Calculated properties

SevenNet-l3i5 (machine-learned potential) run on MnNi5Sn2N2 in I4/mmm finished: shear modulus (Hill average) = 31.76 GPa, Young's modulus (Hill average) = 89.22 GPa, highest zone-centre vibration of the computed cell = 569.6 cm⁻¹, Poisson's ratio (Hill average) = 0.405, longitudinal speed of sound in a polycrystal = 4.832 km/s, transverse speed of sound in a polycrystal = 1.933 km/s
GGA-PBEsol run on K₂CdBr₄ in No. 12 finished: shear modulus (Hill average) = 7.91 GPa, Young's modulus (Hill average) = 20.12 GPa, Poisson's ratio (Hill average) = 0.272, longitudinal speed of sound in a polycrystal = 2.539 km/s, transverse speed of sound in a polycrystal = 1.421 km/s, elastic Debye temperature = 150.1 K
PET-OMat-S (machine-learned potential) run on Al₄SnSiTe₂ in No. 82 finished: shear modulus (Hill average) = 24.38 GPa, Young's modulus (Hill average) = 62.17 GPa, elastic constant C11 = 68.62 GPa, elastic constant C12 = 35.18 GPa, elastic constant C13 = 34.21 GPa, elastic constant C33 = 69.77 GPa
GGA-PBEsol run on Mg₂Mn₂S₃Se in No. 160 (remark: not the ground state) finished: shear modulus (Hill average) = 15.44 GPa, Young's modulus (Hill average) = 42.63 GPa, elastic constant C11 = 86.64 GPa, elastic constant C12 = 50.09 GPa, elastic constant C13 = 43.39 GPa, elastic constant C33 = 87.83 GPa
SevenNet-l3i5 (machine-learned potential) run on Ba₂SnPbO₆ in No. 225 finished: shear modulus (Hill average) = 73.40 GPa, Young's modulus (Hill average) = 184.2 GPa, highest zone-centre vibration of the computed cell = 650.9 cm⁻¹, Poisson's ratio (Hill average) = 0.255, longitudinal speed of sound in a polycrystal = 5.491 km/s, transverse speed of sound in a polycrystal = 3.150 km/s
GGA-PBEsol run on In₂AlAs₂Sb in No. 119 finished: shear modulus (Hill average) = 26.10 GPa, Young's modulus (Hill average) = 67.56 GPa, elastic constant C11 = 96.14 GPa, elastic constant C12 = 27.85 GPa, elastic constant C13 = 42.70 GPa, elastic constant C33 = 73.65 GPa
r2SCAN meta-GGA run on MgSc₂HfO₆ in No. 146 finished: shear modulus (Hill average) = 85.28 GPa, Young's modulus (Hill average) = 220.1 GPa, elastic constant C11 = 315.2 GPa, elastic constant C12 = 145.8 GPa, elastic constant C13 = 103.7 GPa
GGA-PBEsol run on antifluorite Sr₂Si finished: shear modulus (Hill average) = 18.22 GPa, Young's modulus (Hill average) = 45.72 GPa, elastic constant C11 = 67.26 GPa, elastic constant C12 = 12.95 GPa, elastic constant C44 = 13.88 GPa